DFT results

formula & space group & functional & remark & enthalpy of mixing ΔH_mix from the C2/m end members HfMoSn₂Se₈ and HfMoZr₂Se₈ [meV atom⁻¹] \\
\hline
HfMoZrSnSe₈ & P1̄ & optB88-vdW & doubtful: it includes the strain energy of another functional's geometry & 6.606 \\